DFT results

| compound | space group | system | method | result |
|---|---|---|---|---|
| monoclinic GaTe | C2/m | - | HSE06+D3 | net magnetization 0.00 μB/atom |
| tetragonal mercury beryllium palladium telluride (HgBe5Pd2Te8) | P-4m2 | temperature: 300 | Boltzmann equation in PET-MAD, on a structure that the potential relaxed and DFT didn't | average κL at 300 K (MLIP, BTE) 4.05 W/m-K; κL along the highest-κL direction (BTE, MLIP, 300 K) 5.70 W/m-K; Boltzmann-transport lattice thermal conductivity κl along the poorest-conducting direction at 300 K from a machine-learned force field 0.73 W/m-K; anisotropy factor κ_lat(max)/κ_lat(min) at T = 300 K from the BTE with MLIP force constants 7.79; average lattice thermal conductivity without isotope scattering at 300 K from the Boltzmann transport equation with a machine-learned interatomic potential 4.40 W/m-K; average fractional linewidth Γ/ω at T = 300 K from the phonon BTE with an ML potential 1.45 % |